First-principles data

Q: What does HSE06@PBE give for Cd2SeSO8 in #38 (-1.6% biaxial strain in the (001) plane)?
A: The computed Eg^dir is 4.226 eV.

Task: estimate the Stillinger-Weber (force field) result for ordered HgS0.5Se0.5 in #26.
Answer: cell volume per atom 26.6 A^3/atom

Task: estimate the GGA-PBEsol result for ordered Ba0.5Sr0.5ZrO3 in #38.
Answer: min. optical phonon freq. at Γ (imag. as negative) 56.99 cm-1, relative permittivity εr (electronic contribution, averaged over directions) 4.791 and n∞ (orientational average) 2.189

Q: What does PET-MAD-S 1.6 (machine-learned potential) give for PdZnAl6 in Pmmm (-1% uniaxial strain along [100])?
A: The cell volume per atom is 15.1 A^3/atom.